Computed values

DD-r²SCAN predicts that Co on Hf's site in monoclinic HfO2 (P21/c) (net spin 4 μB at charge -1 and 3 μB at charge -2) (remark: the host also self-traps holes; such values missed their lab check) has a full width at half maximum of the emission band at 0 K for hole capture at charge -2 of 0.52 eV.